{"compound": "spinel ZnIn2O4", "method": "DFT (LDA)", "formation energy [eV per atom]": -1.79}
{"compound": "alpha-quartz GeO2", "space_group": "P3221", "system": "(0001) surface, 5.7 Å film", "method": "HSE06@PBE", "theoretical band gap [eV]": 3.95, "lab value": "bulk GeO2 (hexagonal, quartz type, P3121): band gap 6.6 eV"}
{"compound": "VZn3", "space_group": "Pm-3m", "method": "AM05", "density of states within about 0.2 eV of the Fermi level [states/eV per atom]": 0.448, "mean Fermi velocity [10⁵ m/s]": 3.859}
{"compound": "EuPd2", "space_group": "Fd-3m", "system": "Ni substituting for Pd, 25% Ni", "method": "DFT-PBEsol", "net spin moment of the cell [μB]": 13.82, "largest spin moment on one atom [μB]": 6.542}
{"compound": "Hf2CSn MAX phase", "method": "DFT-PBE", "density of states within about 0.4 eV of the Fermi level [states/eV per atom]": 0.358}
{"compound": "Cs2GeCl6", "system": "(111) film, thickness: approx. 11 Å", "method": "DFT (LDA)", "ionization energy [eV]": 6.70}
{"compound": "BaCrO2", "space_group": "P4/mmm", "system": "In substituting for Cr, 1 in 8", "method": "DFT-PBE", "remark": "doubtful: the moment doesn't fit the electron count, so bands are partly filled on this k-mesh", "net spin moment of the cell [μB]": 2.895, "largest spin moment on one atom [μB]": 3.198}
{"compound": "Ge2SeTe", "space_group": "P21/m", "system": "sheet, 2 layers", "method": "DFT (LDA)", "electron affinity [eV]": 4.19}
{"compound": "ScCdInO4", "space_group": "R3m", "system": "(11-20) surface, 8.5 Å film", "method": "DFT-r2SCAN", "surface energy [J/m²]": 1.13}
{"compound": "monoclinic HfO2(001) surface", "space_group": "P21/c", "system": "slab thickness = 5.2 Å", "method": "DFT (LDA)", "ionization energy [eV]": 7.46}
{"compound": "hcp Al(0001) surface", "space_group": "P63/mmc", "system": "slab thickness = 9.4 Å", "method": "MS2", "remark": "doubtful", "density of states within about 0.2 eV of the Fermi level [states/eV per atom]": 0.499}
{"compound": "Al3BP4", "space_group": "Cm", "system": "V_Al^{0} (site 1 of 3), vs. pure elements, 32 atoms/cell", "method": "PET-OMat-S (machine-learned potential)", "remark": "doubtful: the cell, or its vacuum, may be too small for this result", "formation energy [eV]": 2.92}